First-principles data

the reaction AlH3(N(CH3)3)* → AlH3* + N(CH3)3* on Al/Ni-terminated NiAl(110) precovered with 2.1 PF3 per nm² (cell cross-section 0.94 nm^2) was studied in RPBE//rev-vdW-DF2 (remark: only an estimate, as no saddle converged), where its ETS − EIS, with the adsorbed reactant as initial state equals 0.64 eV and its energy of the activated complex relative to the reactant in the gas phase equals -0.32 eV.

HCOOH(ad) → HCOO(ad) + H(ad) on EtCp/Ru(10-15) (EtCp precoverage 1.8 × 10¹⁴ cm⁻²) (cell cross-section 1.69 nm^2) was studied in RPBE//rev-vdW-DF2 (remark: an adsorbed state may be short-lived), where its ETS − EIS, with the adsorbed reactant as initial state equals 0.36 eV.

Within rev-vdW-DF2, IrCl(CO)3(a) → Ir(CO)3(a) + Cl(a) on the Ir(111) surface with a preadsorbed chlorine density of 6.8 atoms/nm² (cell cross-section 1.03 nm^2) (remark: this method missed its lab check on clean surfaces' barriers; the barrier may be too high, as the path starts above the reactants' lowest state; the saddle has no imaginary mode on a rigid slab) is found to have an ETS − EIS, with the adsorbed reactant as initial state of 0.57 eV, an energy of the activated complex relative to the reactant in the gas phase of -1.15 eV and a transition-state energy relative to that on the clean surface, both referenced to the gas phase of 2.04 eV.

the reaction Mo(CH2CHCH2)Cp(CO)2* → Mo(CH2CHCH)Cp(CO)2* + H* on Mo(110) precovered with 4.6 NH per nm² (1.75 nm² cell) was studied in r2SCAN+rVV10//rev-vdW-DF2 (remark: the same calculation in rev-vdW-DF2 missed its lab check on clean surfaces' barriers; the barrier may be too high, as the path starts above the reactants' lowest state), where its ETS − EIS, with the adsorbed reactant as initial state equals 1.25 eV, its energy of the activated complex relative to the reactant in the gas phase equals -4.00 eV and its transition-state energy relative to that on the clean surface, both referenced to the gas phase equals 0.83 eV.